DFT results

CuNi₂Hf (1 0 0) (I4/mmm, no. 139), slab thickness = 3.8 Å by HSE06 hybrid DFT -> WF 3.88 eV
RuY₂F₂ (1 0 0) (I4/mmm, no. 139), slab thickness = 7.0 Å by r2SCAN meta-GGA (remark: doubtful) -> WF 3.27 eV
NiPd₂ (0 0 1) (C2/m, no. 12), slab thickness = 11.6 Å by HSE06 hybrid DFT -> WF 4.53 eV
LaPdAuGe2, (100) film, about 9 Å thick (on the ordered crystal's own axes), with Ag for the outermost Au by BLYP -> WF 3.49 eV
Sc5ZrP6 (C2/m), (010) surface, 16.7 Å film by BEEF-vdW -> WF 4.16 eV
BaPd2Au (R-3m), (10-10) surface, 6.7 Å film by HSE06 hybrid DFT -> WF 3.11 eV
Ru₄Zr₃Sc (10-10) (R-3m, no. 166), slab thickness = 6.6 Å by HSEsol -> WF 3.49 eV
MoNb₄, (110) thin film, ~10 Å thick ({310} of the parent cubic lattice), outermost Nb replaced by W by HSE06 hybrid DFT -> WF 4.08 eV
Sn₂GaLa₆, (10-10) thin film, around 7 Å in thickness, indices relative to the ordered structure's axes by DFT (PBEsol) -> WF 2.88 eV
Ir₃Ti (0001) (P6₃/mmc, no. 194), slab thickness = 8.8 Å by r2SCAN meta-GGA -> WF 4.94 eV
Zn₃AuPt₂ (1 1 0) (P4/mmm, no. 123), slab thickness = 4.0 Å by r2SCAN meta-GGA -> WF 4.79 eV
Al₄GaFe₇ (10-10) (P-3m1, no. 164), slab thickness = 7.0 Å by HSE06 hybrid DFT (remark: doubtful: the cells may differ in a second way, such as a distortion that only some of them made, so their differences needn't come from the stated change) -> WF 4.29 eV
GaZn₂CaSi (1 0 0) (I-4m2, no. 119), slab thickness = 4.0 Å by HSE06 hybrid DFT -> WF 4.26 eV
AuNiBaP (1 0 0) (P4/nmm, no. 129), slab thickness = 7.7 Å by HISS -> WF 3.40 eV
MgY2Se3, (001) film, about 9 Å thick (on the ordered crystal's own axes) by PBEsol+U -> WF 2.40 eV
TiNb2Si6 (C222), (001) surface, 6.6 Å film by DFT (PBEsol) -> WF 4.03 eV
InNiPtHf (1 1 0) (F-43m, no. 216), slab thickness = 9.0 Å by HISS+SOC -> WF 4.28 eV
YCa₃ (1 0 0) (P4/nmm, no. 129), slab thickness = 9.4 Å by HISS -> WF 2.81 eV
Cu₆Ba₂P₃ (10-10) (P-62m, no. 189), slab thickness = 20.0 Å by DFT (PBEsol) (remark: doubtful: the cells may differ in a second way, such as a distortion that only some of them made, so their differences needn't come from the stated change) -> WF 2.67 eV
Sc3NiZn2 (P4/mmm), (110) surface, 4.6 Å film by BEEF-vdW -> WF 3.69 eV
AgZr₂Sc₆, (10-10) thin film, ≈15-Å-thick layer with the outermost Sc substituted by Hf, indices in the ordered crystal's lattice basis by HSEsol -> WF 3.89 eV
AlCuNi (0 1 0) (Cmcm, no. 63), slab thickness = 17.6 Å by N12 -> WF 4.47 eV
Ga₃In (1 0 0) (I4/mmm, no. 139), slab thickness = 10.2 Å by HSE06 hybrid DFT -> WF 4.13 eV
Au₃Hf₂ (1 1 0) (P4/nmm, no. 129), slab thickness = 9.9 Å by HSE06 hybrid DFT -> WF 4.52 eV
PdCoGe₂Si₂ (11-20) (R3m, no. 160), slab thickness = 7.9 Å by SG4 -> WF 4.72 eV
VMoS₄, substitutional arsenic on the sulfur site (As_S) (next to 2 Mo and 1 V) in a sheet, substitution level 1/24 by HISS (remark: doubtful) -> WF 6.26 eV
Sn₂AuSb (10-10) (R-3m, no. 166), slab thickness = 4.8 Å by DFT (PBEsol) -> WF 4.17 eV
Sn₂AgPdLa (1 0 0) (P4/nmm, no. 129), slab thickness = 9.1 Å by r²SCAN+SOC -> WF 4.10 eV
CoNi2Al2 (I4/mmm), (001) surface, 21.5 Å film by r²SCAN+rVV10 -> WF 4.84 eV
Pd₂TeSe₆ (0001) (P-31m, no. 162), slab thickness = 19.4 Å by DFT (PBEsol) -> WF 5.08 eV
Cu₂USi₂ (1 0 0) (I4/mmm, no. 139), slab thickness = 3.9 Å by PBEsol+SOC -> WF 4.10 eV
AlNiLaMg, (110) thin film, ≈8-Å-thick layer with the outermost Al substituted by Tl, indices in the ordered crystal's lattice basis by TASK -> WF 3.79 eV